Compound, Space group, System, Functional, Remark, Result
BeCd2Se3, Cmc21, -, r2SCAN+rVV10, -, density 5.45 g/cm³; energy above competing phases 14 meV/atom; cohesive energy 3.23 eV/atom
Fe8Ca7LiTe8O48, P1, element: Fe, PBEsol+U+V (U and V by linear response), -, largest moment of an atom by PBEsol+U+V 3.40 μB
3BS (Pb4O8SH2), -, -, r2SCAN+rVV10, -, shear modulus 10 GPa; Young's modulus 28 GPa
Li8MgNi, P4mm, -, r²SCAN, the magnetic order is undecided, lead of parallel spins over the best other order 2 meV per magnetic atom